DFT results

r2SCAN+rVV10 with HSE06 band edges run on AgInS2 (101) (I-42d) on top of GaSb (110) (F-43m) finished: ΔE_v (film relative to the substrate) = -1.19 eV, ΔE_c (film relative to the substrate) = -0.354 eV